Computed values

- (01-12) surface of α-AlF3 at its hexacoordinate site, reaction Al* + 3 F* + 3 H(Me2amd)(g) → Al vacancy + Al(Me2amd)3(g) + 3 HF(g) (Me2amd = N,N'-dimethylacetamidinate) at a top Al atom (originally bonded to 6 F), surface unit cell of 1.92 nm²: r²SCAN+rVV10 (remark: this method missed its lab check on which materials etch) overall reaction energy per atom removed 6.70 eV
- β-ZrF4(100), reaction Zr* + 4 F* + 4 CH3COOH(g) → Zr vacancy + Zr(CH3COO)4(g) + 4 HF(g) at a top Zr atom (originally bonded to 6 F), 1.54 nm² cell: RPBE//r²SCAN+rVV10 (remark: r2SCAN+rVV10 missed its lab check on which materials etch) overall reaction energy per atom removed 2.19 eV
- fluorinated m-ZrO2(-111), F areal density 18.0 × 10¹⁴ cm⁻², reaction Zr* + 4 F* + 2 CH3COOH(g) → Zr vacancy + ZrF2(CH3COO)2(g) + 2 HF(g) at a top Zr atom (originally bonded to 6 F; already out on the surface, 6.4 Å from its lattice site), rebuilt surface, 1.33 nm² simulation cell: HSE06-D3(BJ)//r²SCAN+rVV10 (remark: r2SCAN+rVV10 missed its lab check on which materials etch; the surface has many rebuilt forms, and lower ones may exist; the surface is metastable, as it has a lower form) overall reaction energy per atom removed 2.67 eV